We ran GGA-PBE on Ba2Ca3FeAl8 [#160] and found that its ΔE_f is -0.18 eV/atom.
We ran MACE-MPA-0 (machine-learned potential) on PbO [#64] (remark: doubtful: it includes the strain energy of another functional's geometry) and found that its ΔE_f is -1.20 eV/atom. Experimentally, PbO (phase not stated) has a formation enthalpy of -215 kJ/mol (298 K).
When InGa2BAs4 [#156] is calculated with MACE-MPA-0 (machine-learned potential), the ΔE_f is -0.03 eV/atom.
We ran GGA-PBE on Sc2Fe7P4 [Pmn21] and found that its ΔE_f is -0.73 eV/atom.
We ran GGA-PBE on ordered TiSi0.75Ge0.25 [#10] and found that its ΔE_f is -0.50 eV/atom.
When Ba2RuSnO6 [P4/mmm] is calculated with r²SCAN, the ΔE_f is -2.25 eV/atom.
We ran LDA on Pt4AgZnIn2 [#123] and found that its ΔE_f is -0.42 eV/atom.
We ran GGA-PBE on In6N5P [#156] (remark: doubtful: it includes the strain energy of another functional's geometry) and found that its ΔE_f is 0.16 eV/atom.
We ran GGA-PBE on ZrTaAlC [#164] (remark: doubtful: it includes the strain energy of another functional's geometry) and found that its ΔE_f is -0.62 eV/atom.
When GeTiCSn [#160] is calculated with rev-vdW-DF2, the ΔE_f is 0.24 eV/atom.
We ran SevenNet-l3i5 (machine-learned potential) on Pb2ZrRuO6 [#25] and found that its ΔE_f is -1.64 eV/atom.
We ran GGA-PBEsol on TlAlCl4 [I4/mcm] and found that its ΔE_f is -1.42 eV/atom.
When PtInAl [F-43m] is calculated with GGA-PBEsol, the ΔE_f is -0.60 eV/atom.
When SnH [P42/mmc] is calculated with GGA-PBE, the ΔE_f is 0.44 eV/atom.
When Cd2SSe [P4/mmm] is calculated with LDA, the ΔE_f is -0.51 eV/atom.
We ran GGA-PBE on Ba2ZrNbO6 [#123] (remark: doubtful: it includes the strain energy of another functional's geometry) and found that its ΔE_f is -3.03 eV/atom.
We ran LDA on NiAs-type MoN (remark: doubtful: it includes the strain energy of another functional's geometry) and found that its ΔE_f is -0.84 eV/atom. When MoN (phase not stated) is measured, the formation enthalpy is -17 kcal/mol.
We ran TPSS on MoSiC2 [#160] (remark: doubtful: it includes the strain energy of another functional's geometry) and found that its ΔE_f is 0.24 eV/atom.
When Re6InGeC2 [P4/mmm] is calculated with MS2 (remark: doubtful: it includes the strain energy of another functional's geometry), the ΔE_f is 0.58 eV/atom.
When Mg3Cd3S4Se2 [#8] is calculated with AM05 (remark: doubtful: it includes the strain energy of another functional's geometry), the ΔE_f is -0.94 eV/atom.
We ran LDA on In3GaAsP3 [#25] (remark: doubtful: it includes the strain energy of another functional's geometry) and found that its ΔE_f is -0.24 eV/atom.
We ran r2SCAN+rVV10 on LaYAl2O6 [#123] (remark: doubtful: it includes the strain energy of another functional's geometry) and found that its ΔE_f is -3.70 eV/atom.
We ran GGA-PBEsol on Pb3SnTi2O9 [P4mm] and found that its ΔE_f is -2.05 eV/atom.
When LiCuHf4S8 [F-43m] is calculated with SevenNet-l3i5 (machine-learned potential), the ΔE_f is -1.44 eV/atom.
When CoSb2 [#205] is calculated with LDA (remark: doubtful: it includes the strain energy of another functional's geometry), the ΔE_f is -0.04 eV/atom. When CoSb2 (P21/c) is measured, the formation enthalpy is -54 kJ/mol (298 K).
When Sc6FeTe2 [P-62m] is calculated with r²SCAN, the ΔE_f is -0.64 eV/atom.
We ran GGA-PBE on Ti3B2Si [P63/mmc] and found that its ΔE_f is -0.44 eV/atom.
When Ta5V5N12 [#150] is calculated with GGA-PBEsol, the ΔE_f is -1.22 eV/atom.
When Ni4AuCuSn2 [#38] is calculated with SCAN (remark: doubtful: it includes the strain energy of another functional's geometry), the ΔE_f is -0.03 eV/atom.
We ran BLYP on YBi2Pb [#123] (remark: doubtful: it relaxed to a cell whose proportions differ from the given one's by over 8%) and found that its ΔE_f is -0.27 eV/atom.
When MnBN2 [#187] is calculated with WC (remark: doubtful: it includes the strain energy of another functional's geometry), the ΔE_f is -0.06 eV/atom.
When TiCrAlC [P-6m2] (P3m1 order with 0% unlike pairs) is calculated with r²SCAN (remark: doubtful: it includes the strain energy of another functional's geometry), the ΔE_f is -0.41 eV/atom.